Calculated properties

According to G0W0@r²SCAN, before the exciton, orthorhombic KCl3 (Pnma) has a theoretical E_g (G0W0, no excitonic correction) of 5.45 eV.